Calculated properties

| Crystal | System | Functional | Remark | Relative energy of the final state (zero: separated neutral dangling bond and HF gas molecule) [eV] |
|---|---|---|---|---|
| a Ga dangling bond (backed by three N) near the interface of SiO2 on the polar faces of Al0.25Ga0.75N | 0.6 Å into the Al0.25Ga0.75N from interface 1, the metal face, (0001), of Al0.25Ga0.75N against SiO2, total charge 0, reaction: among the atoms of Ga• + HF, a step that breaks F-H and forms Al-F and O-H | HISS | one path at one site in one model; an end point may not be fully relaxed; the path dips below its end; not checked against measurements | -1.66 |